Calculated properties

According to transition-state theory with Eckart tunneling on ωB97M-V//ωB97X-D3(BJ), the gas-phase ligand exchange SiCl(CH3)3 + SiH3N(CH3)2 → Si(CH3)3(N(CH3)2) + SiH3Cl (remark: not checked against measurements) has a log₁₀ reaction probability per collision (100 °C, high-pressure limit) of -23.2, a log₁₀ reaction probability per collision (200 °C, high-pressure limit) of -19.8, a log₁₀ reaction probability per collision (300 °C, high-pressure limit) of -17.6 and a log₁₀ reaction probability per collision (400 °C, high-pressure limit) of -16.0.